DFT results

[HSE06 hybrid DFT] aluminum indium boride AlInB4 (Pmmm, #47), superlattice with a 1 + 1 repeat: formation enthalpy = 0.36 eV per atom
[HSE06 hybrid DFT] Ta2Zr2In2AlGa (P4mm, #99), superlattice with a 2 + 2 repeat: formation enthalpy = -0.27 eV per atom
[r2SCAN meta-GGA] Sr-Al-Sn compound Sr2Al2Sn3 (C2/m, #12): avg. distance from Al to its 9 NNs = 3.185 Å
[PBEsol+DMFT] W-Pt-Co compound WPt2Co (Cmcm, #63): largest paramagnetic-state d-shell local moment at long times = 0.412 Bohr magnetons, largest instantaneous d-shell magnetic moment = 1.503 Bohr magnetons, quasiparticle mass enhancement = 1.373
[DFT (PBEsol)] Ag-In compound AgIn2 (P6_3/mmc, #194): formation enthalpy = 0.01 eV per atom
[r2SCAN meta-GGA] Ta-Ti-W-Ru compound Ta2Ti2WRu3 (P4mm, #99), superlattice with a 2 + 2 repeat: density ρ = 12.70 g/cm³, mean nearest-neighbour (NN) spacing = 2.692 Å, a-axis lattice constant = 3.135 Å, c lattice constant = 12.57 Å, avg. distance from Ti to its 8 NNs = 2.706 Å, avg. distance from Ta to its 8 NNs = 2.729 Å
[DFT-LDA] Y2NiRh (Pmma), 1 + 1 superlattice: electronic density of states near the Fermi level (within about 0.4 eV) = 0.541 states/eV per atom
[DFT-LDA] InSeH (Pm, #6) (remark: doubtful: it relaxed to a cell whose proportions differ from the given one's by over 8%): mean atomic volume = 22.5 Å3/atom
[GLLB-SC] Mg2Zn2SSe3 (Cm, #8): calculated band gap = 3.12 eV
[PET-OMat-S (machine-learned potential)] tantalum niobium chromium carbide TaNbCr2C2 (P3m1, #156): mean atomic volume = 12.0 Å3/atom
[optB86b-vdW] Hf2Zr2FeCoNi2 (Amm2), 1 + 1 superlattice (remark: doubtful: it includes the strain energy of another functional's geometry): formation enthalpy = -0.41 eV per atom
[DFT (PBEsol)] NbTiMoCo (P4mm): formation enthalpy = -0.18 eV per atom
[r2SCAN meta-GGA] 4H-ZnSe: density ρ = 5.271 g/cm³, mean nearest-neighbour (NN) spacing = 2.452 Å, a-axis lattice constant = 4.002 Å, c lattice constant = 13.11 Å, avg. distance from Se to its 4 NNs = 2.453 Å; vs experiment: ZnSe (cubic, F-43m): density 5.3 g/cm³
[DFT-LDA] Fe-Pt-Au-Cu compound FePtAuCu (I-4m2, #119): calculated band gap = 0.00 eV
[r2SCAN meta-GGA] LaScAl4 (Pmma), 2 + 2 superlattice: density ρ = 4.001 g/cm³, mean nearest-neighbour (NN) spacing = 2.871 Å, a-axis lattice constant = 5.489 Å, unit-cell parameter b = 5.601 Å, c lattice constant = 7.878 Å, avg. distance from La to its 16 NNs = 3.325 Å
[r2SCAN meta-GGA] PbGe3C (Imm2): formation enthalpy = 0.44 eV per atom